Computed values

## LaPd4Al3 (R-3m)
DFT-HSE06 results
near-Fermi-level density of states (DOS, window half-width ≈ 0.2 eV): 0.348 states/eV per atom
VRH shear modulus G: 44.89 GPa
Hill-averaged Young's modulus: 118.6 GPa
elastic modulus C$_{11}$: 189.8 GPa
elastic modulus C$_{12}$: 90.14 GPa
elastic modulus C$_{13}$: 73.99 GPa

## C1 Lu3 Mg1 (Pm$\bar{3}$m)
vdW-DF-cx results
near-Fermi-level density of states (DOS, window half-width ≈ 0.2 eV): 1.216 states/eV per atom

## Zr6AgIn (Pm-3)
DFT (LDA) results
near-Fermi-level density of states (DOS, window half-width ≈ 0.2 eV): 0.866 states/eV per atom

## Au2 In1 Pt1 (I$\bar{4}$m2)
DFT (LDA) results
near-Fermi-level density of states (DOS, window half-width ≈ 0.2 eV): 0.315 states/eV per atom
mean Fermi speed: 9.168 10⁵ m/s

## Pt8 Ta1 (I4/mmm)
r2SCAN+D3(BJ)-ATM results
near-Fermi-level density of states (DOS, window half-width ≈ 0.2 eV): 0.821 states/eV per atom

## CuIn (P63/mmc), +1.5% uniaxial strain along [1-100]
DFT (LDA) results
near-Fermi-level density of states (DOS, window half-width ≈ 0.2 eV): 0.415 states/eV per atom
mean Fermi speed: 10.61 10⁵ m/s
ΔE vs. the undeformed cell: 0.323 meV per atom
uniaxial stress σ (positive in tension): 0.425 GPa

## Ba1 Cu2 Mg2 (I4/mmm), ε_[001] = +0.75%, uniaxial
DFT-PBEsol results
near-Fermi-level density of states (DOS, window half-width ≈ 0.2 eV): 0.572 states/eV per atom
ΔE vs. the undeformed cell: 0.090 meV per atom
uniaxial stress σ (positive in tension): 0.273 GPa

## Ge1 Ir1 Zr1 (P$\bar{6}$m2)
rSCAN results
near-Fermi-level density of states (DOS, window half-width ≈ 0.2 eV): 0.691 states/eV per atom
mean Fermi speed: 3.969 10⁵ m/s

## VWS2Te2 (P3m1), on the lattice of NbWS2Te2
rVV10 results
near-Fermi-level density of states (DOS, window half-width ≈ 0.2 eV): 0.395 states/eV per atom
near-E$_{F}$ spin polarization: -63.19 %
largest single-site spin moment (m$_{max}$): 0.724 μB

## Ag1 Ca1 La1 Mg1 (F$\bar{4}$3m)
WC results
near-Fermi-level density of states (DOS, window half-width ≈ 0.2 eV): 0.764 states/eV per atom
mean Fermi speed: 3.502 10⁵ m/s

## Cu2 Sc1 (P6/mmm)
OFR2 results
near-Fermi-level density of states (DOS, window half-width ≈ 0.2 eV): 0.671 states/eV per atom
mean Fermi speed: 4.516 10⁵ m/s

## Al1 Mo3 Ni2 (P3m1)
DFT (LDA) results
near-Fermi-level density of states (DOS, window half-width ≈ 0.2 eV): 0.970 states/eV per atom

## C4 Ti4 W1 (I4/m)
SCAN results
near-Fermi-level density of states (DOS, window half-width ≈ 0.2 eV): 0.402 states/eV per atom

## Ir3 Ru1 (Pm$\bar{3}$m)
r2SCAN+SOC results
near-Fermi-level density of states (DOS, window half-width ≈ 0.2 eV): 0.912 states/eV per atom
mean Fermi speed: 6.130 10⁵ m/s
total-energy difference E − E_I4/mmm: 1.21 meV per atom

## ordered Hf$_{0.5}$Ti$_{0.5}$SeTe (P2/m), ε_[010] = +2%, uniaxial
LDA (VWN) results
near-Fermi-level density of states (DOS, window half-width ≈ 0.2 eV): 0.329 states/eV per atom

## Ti6In2N (P4/mmm)
DFT (LDA) results
near-Fermi-level density of states (DOS, window half-width ≈ 0.2 eV): 1.223 states/eV per atom

## ordered MoSn$_{1.5}$Ge$_{0.5}$ (Fmm2)
DFT-HSE06 results
near-Fermi-level density of states (DOS, window half-width ≈ 0.2 eV): 0.243 states/eV per atom

## Li1 Ru1 Zn2 (Fm$\bar{3}$m)
DFT-r2SCAN results
near-Fermi-level density of states (DOS, window half-width ≈ 0.2 eV): 0.433 states/eV per atom
polarization-averaged intraband plasma energy: 5.399 eV
direction-averaged resistivity scaling figure of merit (ρ$_{0λ}$): 10.47 10⁻¹⁶ Ω m²

## Si1 Ta3 (I4/mmm)
N12 results
near-Fermi-level density of states (DOS, window half-width ≈ 0.2 eV): 0.970 states/eV per atom

## Sr1 Y3 Zn2 (P4/mmm), using the SrCa$_{3}$Zn$_{2}$ cell parameters
LDA (VWN) results
near-Fermi-level density of states (DOS, window half-width ≈ 0.2 eV): 1.536 states/eV per atom

## Mg1 Pd2 Pt1 (P4/mmm), (001)-plane biaxial strain: +2%, cell clamped out of plane
vdW-DF-cx results
near-Fermi-level density of states (DOS, window half-width ≈ 0.2 eV): 0.970 states/eV per atom
mean Fermi speed: 3.613 10⁵ m/s
ΔE vs. the undeformed cell: 11.68 meV per atom
average of the two in-plane principal stresses (tension taken as positive): 5.969 GPa

## Fe2Co3Sn (P-3m1)
TM results
near-Fermi-level density of states (DOS, window half-width ≈ 0.2 eV): 0.671 states/eV per atom
near-E$_{F}$ spin polarization: -49.15 %
largest single-site spin moment (m$_{max}$): 2.926 μB

## As1 Hf1 Nb1 P1 (P$\bar{6}$m2), using the HfZrAsP cell parameters
DFT (LDA) results
near-Fermi-level density of states (DOS, window half-width ≈ 0.2 eV): 0.496 states/eV per atom

## Ga1 Sc3 Zn2 (P$\bar{3}$m1)
LDA (VWN) results
near-Fermi-level density of states (DOS, window half-width ≈ 0.2 eV): 0.830 states/eV per atom